{"compound": "N₂OSi₂", "space_group": "Cmc2₁", "system": "aluminum-aluminum pair (Al_Si–Al_Si), charge -1, spin 1/2, about C1 symmetry, nucleus: Si with 1 O at 1.62 Å and 3 N at 1.71 to 1.73 Å, 1.73 Å from the atom with the most spin", "method": "r²SCAN on HSE06 geometries", "remark": "the isotropic part lacks core polarization", "isotropic ²⁹Si hyperfine coupling a [MHz]": 31.2, "axial ²⁹Si hyperfine coupling b (A∥ = a + 2b) [MHz]": -0.32}
{"compound": "beta-Si3N4", "space_group": "P63/m", "system": "Os on Si's site, charge +2, spin 1, about Cs symmetry, nucleus: Si with 4 N at 1.71 to 1.80 Å, 3.26 Å from the atom with the most spin, mean of 2 alike", "method": "hybrid DFT (HSE06)", "remark": "the ground state is unsure; the isotropic part lacks core polarization", "isotropic ²⁹Si hyperfine coupling a [MHz]": -5.06, "axial ²⁹Si hyperfine coupling b (A∥ = a + 2b) [MHz]": -1.16}
{"compound": "HfSiO4", "space_group": "I41/amd", "system": "Cu on Hf's site, charge +1, spin 2, about C1 symmetry, nucleus: Si with 4 O at 1.60 to 1.71 Å, 4.11 Å from the atom with the most spin", "method": "r²SCAN on HSE06 geometries", "remark": "a lower, rearranged state exists; the isotropic part lacks core polarization", "isotropic ²⁹Si hyperfine coupling a [MHz]": 7.37, "axial ²⁹Si hyperfine coupling b (A∥ = a + 2b) [MHz]": -0.32}
{"compound": "4H-CSi", "system": "carbon-titanium pair (C_Si–Ti_Si), 4H polytype, charge -1, spin 1/2, on the quasi-cubic site of Si and the quasi-cubic site of Si, about C1 symmetry, nucleus: Si with 4 C at 1.83 to 1.90 Å, 3.16 Å from the atom with the most spin", "method": "DD-PBE0 on HSE06 geometries", "remark": "the isotropic part lacks core polarization", "isotropic ²⁹Si hyperfine coupling a [MHz]": -41.6, "axial ²⁹Si hyperfine coupling b (A∥ = a + 2b) [MHz]": -2.13}
{"compound": "zincblende GeSi", "system": "manganese in an interstitial position (Mnᵢ), an ordered alloy, charge +1, spin 2, about C3v symmetry, nucleus: Si with 4 Ge at 2.39 to 2.46 Å and 1 Mn at 2.52 Å, 2.52 Å from the atom with the most spin, mean of 3 alike", "method": "PBEsol on HSE06 geometries", "remark": "the isotropic part lacks core polarization", "isotropic ²⁹Si hyperfine coupling a [MHz]": 4.33, "axial ²⁹Si hyperfine coupling b (A∥ = a + 2b) [MHz]": 1.11}
{"compound": "low quartz (O₂Si)", "system": "silver-for-silicon substitution (Ag_Si), charge +1, spin 1, about C1 symmetry, nucleus: Si with 4 O at 1.59 to 1.70 Å, 1.7 Å from the atom with the most spin, mean of 2 alike", "method": "PBEsol on HSE06 geometries", "remark": "a lower, rearranged state exists; may be spin-contaminated; the isotropic part lacks core polarization", "isotropic ²⁹Si hyperfine coupling a [MHz]": 14.2, "axial ²⁹Si hyperfine coupling b (A∥ = a + 2b) [MHz]": -0.41}
{"compound": "c-Si", "system": "selenium-oxygen pair (Se_Si–Oᵢ), charge +1, spin 1/2, about Cs symmetry, nucleus: Si with 4 Si at 2.35 to 2.36 Å, 5.83 Å from the atom with the most spin, mean of 2 alike", "method": "PBEsol on HSE06 geometries", "remark": "probably depends on the cell's size; the isotropic part lacks core polarization", "isotropic ²⁹Si hyperfine coupling a [MHz]": -19.6, "axial ²⁹Si hyperfine coupling b (A∥ = a + 2b) [MHz]": -0.57}
{"compound": "monoclinic O₂Zr", "system": "silicon-titanium pair (Si_Zr–Ti_Zr), charge +1, spin 1/2, about C1 symmetry, nucleus: Si with 4 O at 1.64 to 1.68 Å, part of the defect, 2.83 Å from the atom with the most spin", "method": "hybrid DFT (HSE06)", "remark": "a lower, rearranged state exists; the isotropic part lacks core polarization", "isotropic ²⁹Si hyperfine coupling a [MHz]": 19.4, "axial ²⁹Si hyperfine coupling b (A∥ = a + 2b) [MHz]": 0.68}
{"compound": "polar orthorhombic HfO₂", "space_group": "Pca2₁", "system": "silicon-silicon pair (Si_Hf–Si_Hf), charge -1, spin 1/2, about C1 symmetry, nucleus: Si with 6 O at 1.79 to 1.87 Å, part of the defect, 3.12 Å from the atom with the most spin", "method": "hybrid DFT (HSE06)", "remark": "this charge is never the stable one; the electron may be partly the host's own; the isotropic part lacks core polarization", "isotropic ²⁹Si hyperfine coupling a [MHz]": -37.8, "axial ²⁹Si hyperfine coupling b (A∥ = a + 2b) [MHz]": -1.90}
{"compound": "wurtzite GaN", "space_group": "P63mc", "system": "Cd on Ga's site next to Si on Ga's site, charge +1, spin 1/2, about C1 symmetry, nucleus: Si with 4 N at 1.74 to 1.80 Å, part of the defect, 3.92 Å from the atom with the most spin", "method": "DD-PBE0 on HSE06 geometries", "remark": "the isotropic part lacks core polarization", "isotropic ²⁹Si hyperfine coupling a [MHz]": 1.38, "axial ²⁹Si hyperfine coupling b (A∥ = a + 2b) [MHz]": -0.17}